DFT results

CuAu-type NaBi (110) surface, 4.8-Å-thick slab by GGA-PBEsol → electronic DOS in a window of about ±0.2 eV centered on the Fermi energy 0.317 states/eV per atom
Ta6Mo (C2/m) by r²SCAN → electronic DOS in a window of about ±0.2 eV centered on the Fermi energy 1.040 states/eV per atom